Within DFT (PBEsol), Ba2SrCaO8 in Immm, No. 71 (remark: doubtful: the cell and its end members may not have kept one structure) is found to have an energy relative to the composition-weighted average of BaSrO4 and BaCaO4 in their Cmmm forms of -5.006 meV/atom.